According to DFT (PBEsol), the band of the rock of SiH2 bonded to Cl and Si (mixed with the motion of the slab's own bonds; one mode per cell) at the reacting site after the step SiH2Cl2(g) → SiH2Cl* + Cl* (at the two atoms of one dimer (bare Si and bare Si)) on H/Si(001)-(2×1) (fully covered apart from the reacting sites) (2.4 nm² cell) (remark: not checked against measurements; the product may have lower forms; rough, from few k-points) has an infrared intensity (per cell, summed over both in-plane directions) of 4.9 km/mol.